Computed values

Formula & Case & Functional & Result \\
\hline
cobalt on the Al sublattice at the Σ3 (111)[1-10] symmetric tilt grain boundary in RuAl with the CsCl structure & GB solute coverage = 1.62 atoms nm⁻² & r2SCAN & minimum Co-Ru distance 2.51 Å; minimum Co-Al distance 3.05 Å; Bader-analysis charge state of the cobalt solute (negative = electrons gained) 0.31 e; dilation normal to the GB plane relative to the clean GB -0.01 Å; cobalt solute magnetic moment 2.06 μ_B \\
Co at the (10-11)[1-210] symmetric tilt grain boundary in hcp Ru & substituting for Ru, 7.6 solute atoms per nm² & r2SCAN & minimum Co-Ru distance 2.45 Å; minimum Co-Co distance 2.70 Å; Bader-analysis charge state of the cobalt solute (negative = electrons gained) 0.16 e; dilation normal to the GB plane relative to the clean GB -0.20 Å \\